Cr₂GaKO₈ (C2/m), neutral point defect V(O) (site 1 of 3), 36-atom cell, from the pure elements
functional: r2SCAN+rVV10
remark: doubtful: it includes the strain energy of another functional's geometry
formation energy: 3.8 eV

In₃Au₃Ni₃Pd (P3m1), neutral point defect V(Au) (next to 3 Au, 3 In and 5 Ni), 30-atom cell, from the pure elements
functional: MS-B86bl
remark: doubtful: it includes the strain energy of another functional's geometry
formation energy: 1.8 eV

ordered CdSe₀.₈₇₅Te₀.₁₂₅ (Pm), neutral point defect Se(Cd) (site 5 of 6), 32-atom cell, from the pure elements
functional: r2SCAN+SOC
remark: doubtful: it includes the strain energy of another functional's geometry
formation energy: 3.1 eV

Sn₂CoY₆ (P31m), neutral point defect V(Sn), 27-atom cell, from the pure elements
functional: DFT-r2SCAN
formation energy: 3.2 eV

SnK₂SeTe (P1̄), neutral point defect Sn(Se), 30-atom cell, from the pure elements
functional: rev-vdW-DF2
formation energy: 3.1 eV

Al₈Ni (I4/mmm), neutral point defect V(Al) (next to 10 Al and 2 Ni), 27-atom cell, Ni-rich
functional: DFT-HSE06
remark: doubtful: it includes the strain energy of another functional's geometry
formation energy: 0.5 eV

RbMnVBr6 (P312), neutral H interstitial, 27-atom cell, from the pure elements
functional: r2SCAN+rVV10
remark: doubtful: it includes the strain energy of another functional's geometry
formation energy: 0.4 eV

Ni₅Pt₂Fe (Cmmm), neutral point defect V(Ni) (site 2 of 3), 32-atom cell, from the pure elements
functional: DFT-r2SCAN
formation energy: 1.5 eV